DFT results

We ran DFT-r2SCAN on Zr3Ni2RhAl3 (P-62m) and found that its real permittivity ε′ at 633 nm is 2.0 and its imaginary permittivity ε″ at 633 nm is 29. When PbTiSiO₅ (C2/c) is calculated with r²SCAN shifted to the HSE06 gap, the RI (long-wavelength limit) is 2.18, the high-frequency dielectric constant is 4.75, the 589 nm refractive index is 2.27, the long-wavelength Δn is 0.134, the birefringence at a wavelength of 589 nm is 0.161 and the V-number is 17. We ran r²SCAN+U+rVV10 on RbK₂Cu₂Cl₆ (rubidium potassium copper chloride) (C2/m) and found that its volume is 29 Å³ per atom. When cobalt trifluoride (P4/mbm) is calculated with r²SCAN+U shifted to the HSE06 gap, the direct absorption onset at α = 1 μm⁻¹ is 4.30 eV, the calculated absorption threshold measured from the band-gap energy is 0.12 eV, the direct absorption onset at α = 10 μm⁻¹ is 4.87 eV, the direct absorption coefficient at 589 nm is 0.00 per μm and the maximum theoretical PV efficiency for a 0.5-micrometer-thick absorber (direct absorption only) is 0.0 %. When Y₃NiSn₃Ge₂ (yttrium nickel tin germanide) (P6̄2m) is calculated with DFT-r2SCAN, the mean Bader atomic volume of yttrium is 16.7 Å³, the mean Bader atomic volume of nickel is 16.3 Å³, the mean Bader atomic volume of tin is 26.0 Å³ and the mean Bader atomic volume of germanium is 27.6 Å³. When V₅Sb (vanadium antimonide) (Cmmm) is calculated with DFT-r2SCAN, the magnetization M is 0.1 μB/atom. When BaCu₂Te₂Se₆ (P1̄) is calculated with r²SCAN+rVV10, the energy separation between the two highest valence bands is 0.46 eV. We ran DFT-r2SCAN on Sr₂Ir₂Ga₂B (strontium iridium gallium boride) (C2/m) and found that its bulk modulus K is 54 GPa. We ran DFT-r2SCAN on Cr3P (I-4) and found that its shear modulus of elasticity is 93.0 GPa, its modulus of elasticity in tension is 217 GPa, its Poisson ratio (ν) is 0.17, its ρ is 6.01 g/cc, its incompressibility K is 109 GPa and its Ranganathan–Ostoja-Starzewski anisotropy index is 0.14. In the lab, it shows a density of 6.1 g/cm³ (tetragonal). When Gd2Sc2Ge2O (I4/mmm) is calculated with DFT-r2SCAN, the bare Drude plasma energy is 2.28 eV, the minimum unscreened ħω_p over polarizations is 1.83 eV, the ħω of the lowest plasmon is 14.72 eV, the αs (opaque sample) is 56 %, the luminous transmittance of a 10 nm thick film is 32 % and the hyperbolic spectral bandwidth Δ(ħω) is 0.00 eV. We ran DFT-r2SCAN on Rb₂AgPdF₆ (rubidium silver palladium fluoride) (Fm3̄m) and found that its absorptive part of the interband relative permittivity at 3 eV is 1.1 and its absorptive part of the interband relative permittivity at 5 eV is 0.27. We ran r²SCAN+U on Mg₂CoTa₂O₈ (magnesium cobalt tantalum oxide) (C2/c) and found that its μ_0M_s is 0.24 T. We ran DFT-r2SCAN on the Ni-Zn-Ga compound Ni₄Zn₃Ga (Pmma) and found that its absorptive part of the interband relative permittivity at 0.5 eV is 41, its absorptive part of the interband relative permittivity at 0.75 eV is 39, its absorptive part of the interband relative permittivity at 1 eV is 23, its absorptive part of the interband relative permittivity at 1.25 eV is 18, its absorptive part of the interband relative permittivity at 1.5 eV is 17 and its absorptive part of the interband relative permittivity at 2 eV is 13. We ran DFT-r2SCAN on the Ba-Co-Zn-Ga compound BaCoZn₂Ga (P4/mmm) and found that its optical absorption per unit volume of a small spherical particle in water between 400 and 700 nm is 12 μm²/μm³ and its optical absorption per unit volume of a small spherical particle in water between 700 and 1350 nm is 3.6 μm²/μm³. When Pd5Se (C2/m) is calculated with DFT-r2SCAN, the C46 is 14.6 GPa. We ran DFT-r2SCAN on La₆GeSi₂ (Immm) and found that its mean Bader atomic volume of lanthanum is 29.0 Å³, its mean Bader atomic volume of germanium is 38.2 Å³ and its mean Bader atomic volume of silicon is 28.2 Å³.